r2SCAN+rVV10 predicts that the reaction N-H* + N-Si(SiCl3)Cl2* → (N)2Si(SiCl3)Cl* + HCl (later ligand exchange; following N-H* + Si2Cl6 → N-Si(SiCl3)Cl2* + HCl; the grafted Si is bonded to one NH of the surface; SiCl3 = trichlorosilyl) on β-Si3N4(0001) with 6.0 NH2 and 6.0 NH per nm² (1.50 nm² cell) (remark: this method missed its lab check on barriers; may be largely strain; other bonds change too; the path ends above the lowest product, and the step's own rise may be far lower; the saddle may be that of another motion) has an E$_{a}$,overall incl. desorption (largest energy increase from any state to a later one) of 1.87 eV.
BEEF-vdW on rescaled rev-vdW-DF2 geometries predicts that C diffusion toward the bulk at the Mo(111) surface (1.9 × 10¹⁴ C atoms/cm², from the preferred adsorption site to the preferred site up to 2.15 Å below the surface) (remark: the same calculation in rev-vdW-DF2 missed its lab check) has an overall electronic energy barrier (w/o ZPVE) of 2.36 eV.
rev-vdW-DF2//r2SCAN+rVV10 gives the reaction O-H* + SiH2(NEt2)2 → O-SiH2(NEt2)* + HNEt2 (first ligand exchange) on hydroxylated wurtzite ZnO(10-10), with 3.0 terminal OH, 3.0 bridging OH and 3.0 H2O per nm² (1.34 nm² cell) (remark: r2SCAN+rVV10 missed its lab check on barriers; a higher saddle may lie on the way; a lower path may exist; the path ends above the lowest product, and the step's own rise may be far lower) an E$_{a}$,overall incl. desorption (largest energy increase from any state to a later one) of 0.93 eV.
rev-vdW-DF2//r2SCAN+rVV10 gives the ligand transfer F* + AlCl3 → Cl* + AlFCl2, which hands Cl to the added Al atom (originally bonded to 5 F) on α-AlF$_{3}$(01$\bar{1}$2) with an added AlF$_{3}$ monomer (lateral cell area of 1.92 nm²) (remark: r2SCAN+rVV10 missed its lab check on barriers; a higher saddle may lie on the way; a lower path may exist; a more strongly bound state lies off this path; the barrier may be largely the molecule's release from another site) an E$_{a}$,overall (largest rise from any state to a later one, incl. desorption) of 2.17 eV.
r2SCAN+rVV10 gives the ligand transfer Cl* + SiI(CH3)3 → I* + SiCl(CH3)3, which hands I to a top Mg atom (originally bonded to 5 Cl) on MgCl2(10-14) (1.56 nm² cell) (remark: this method missed its lab check on barriers; includes a rearrangement after desorption) an E$_{a}$,overall (largest rise from any state to a later one, incl. desorption) of 1.19 eV.
rev-vdW-DF2 predicts that outward diffusion of P at the Si/Ti-terminated Ti5Si3(0001) surface (2.1 P atoms/nm², from its most stable site up to 2.15 Å deep to that on the surface) (remark: not checked against measurements) has an overall electronic energy barrier (w/o ZPVE) of 2.80 eV, a ZPE correction to E$_{a}$ of -0.02 eV and a pre-exponential factor at 300 °C of 7.2e+12 s⁻¹.
r2SCAN+rVV10 on rescaled rev-vdW-DF2 geometries gives inward C transport at the C54-TiSi$_{2}$(131) surface terminated by both Si and Ti (axes a < b < c, 1.4 C atoms/nm², from its most stable site up to 2.15 Å deep to that 2.15 to 4.3 Å deep) (remark: not checked against measurements; a host atom moved far off its site) an overall electronic energy barrier (w/o ZPVE) of 1.45 eV.
r2SCAN+rVV10 predicts that the ligand transfer F* + GeCl4 → Cl* + GeFCl3, which hands Cl to a top Al atom (originally bonded to 2 O and 2 F) on fluorinated α-Al$_{2}$O$_{3}$(0001) with 10.2 F/nm² (lateral cell area of 1.37 nm²) (remark: this method missed its lab check on barriers; a more strongly bound state lies off this path; the starting site has a lower form) has an E$_{a}$,overall (largest rise from any state to a later one, incl. desorption) of 0.74 eV.
RPBE//r2SCAN+rVV10 predicts that the etch step *Hf + *OH + HF(g) + NH3(g) → *Hf-F + H2O(g) + NH3(g) (HF turning OH into H2O, with NH3 as the proton's relay) on OH-covered amorphous HfO$_{2}$ (6.7 nm⁻²) (lateral cell area of 1.19 nm²) (remark: not checked against measurements; a better way to the gas may need less; a higher saddle may lie on the way; one patch of a glass that a learned potential made; the saddle covers only a later part of the step) has an E$_{a}$,overall (largest rise from any state to a later one, incl. desorption) of 0.93 eV.
rev-vdW-DF2 gives N diffusion toward the bulk at the Ti(0001) surface (1.9 × 10¹⁴ N atoms/cm², from the preferred adsorption site to the preferred site up to 2.15 Å below the surface) (remark: this method missed its lab check; magnetic, but relaxed without spin) an overall electronic energy barrier (w/o ZPVE) of 0.61 eV, a ZPE correction to E$_{a}$ of -0.02 eV and a pre-exponential factor at 300 °C of 7.1e+12 s⁻¹.
r2SCAN+rVV10 predicts that the reaction O-Hf(C5H5)(NMe2)2* + H2O → O-Hf(C5H5)(NMe2)(OH)* + HNMe2 (co-reactant's ligand exchange; following O-H* + HfCp(NMe2)3 → O-Hf(C5H5)(NMe2)2* + HNMe2; the grafted Hf is bonded to two O of the surface) on a-InGaZnO$_{4}$ surface, OH coverage 6.9 nm⁻² (1.16 nm² slab cell) (remark: this method missed its lab check on barriers; a higher saddle may lie on the way; a lower path may exist; one patch of a glass that a learned potential made; the path ends above the lowest product, and the step's own rise may be far lower; the saddle may be that of another motion) has an E$_{a}$,overall incl. desorption (largest energy increase from any state to a later one) of 1.81 eV.
r2SCAN+rVV10 on rescaled rev-vdW-DF2 geometries predicts that P diffusion toward the bulk at the Rh(111) surface (P coverage 1.8 nm⁻², inward, lowest-energy surface site → lowest-energy site at 2.15–4.3 Å depth) (remark: not checked against measurements; the slab may have a lower magnetic state; the saddle leads to a state with a displaced host atom) has an overall electronic energy barrier (w/o ZPVE) of 3.85 eV.
r2SCAN+rVV10 predicts that the etch step (*O)2SiF2 + HF(g) + H2O(g) → (*O)SiF3 + *OH + H2O(g) (HF breaking the Si-O back bond, with H2O as the proton's relay) on α-quartz SiO$_{2}$(0001) with a surface F density of 9.7 nm⁻² (periodic slab with a lateral area of 1.44 nm²) (remark: this method missed its lab check on barriers; a barrierless path may exist; a better way to the gas may need less; a state may be no true minimum; the saddle may be that of another motion) has an effective activation energy E$_{a}$,eff (largest rise from any state to any subsequent state, desorption included) of 0.81 eV.
RPBE//r2SCAN+rVV10 predicts that the etch step *OH + *OH → *O + H2O(g) (H2O forming from OH and a neighbouring OH; once the site has reacted with 2 HF) on uncovered monoclinic ZrO$_{2}$ ($\bar{1}$11) (lateral cell area of 1.33 nm²) (remark: not checked against measurements; a better way to the gas may need less; the initial surface may have a lower form) has an E$_{a}$,overall (largest rise from any state to a later one, incl. desorption) of 1.83 eV.
rev-vdW-DF2//r2SCAN+rVV10 gives the reaction O-H* + Zr(NMe2)4 → O-Zr(NMe2)3* + HNMe2 (first ligand exchange) on Si(100)-2×1 surface with one OH and one H per dimer and all OH groups aligned on one side of the row (periodic cell with a 1.18 nm² cross section) (remark: r2SCAN+rVV10 missed its lab check on barriers; no saddle was found; other bonds change too; the barrier from the intact adsorbed state is unknown) an overall ΔE‡ including the desorption step (greatest rise from any state to any that follows it) of 1.21 eV.
rev-vdW-DF2//r2SCAN+rVV10 gives the etch step *Ti + *OH + HCl(g) → *Ti-Cl + H2O(g) (HCl turning OH into H2O) on hydroxylated (001) surface of anatase TiO$_{2}$ with 4.7 terminal OH per nm² (lateral cell area of 1.28 nm²) (remark: not checked against measurements; a better way to the gas may need less) an E$_{a}$,overall (largest rise from any state to a later one, incl. desorption) of 1.63 eV.